DFT results

r2SCAN gives Ba₂PdCrO₆ (space group P3̄m1) a Curie temperature of 3.9 K, a mean field temperature of 11 K, a Curie Weiss temperature of 11 K, a magnon bandwidth of 6.4 meV, a spin wave stiffness of 4.7 meV Å² and an exchange stiffness of 0.03 pJ/m. r2SCAN predicts that ZrIrPdIn (space group F4̄3m) has an interband ε2 (0.5 eV) of 61, an interband ε2 (0.75 eV) of 61, an interband ε2 (1 eV) of 32, an interband ε2 (1.25 eV) of 13, an interband ε2 (1.5 eV) of 8.0 and an interband ε2 (2 eV) of 13.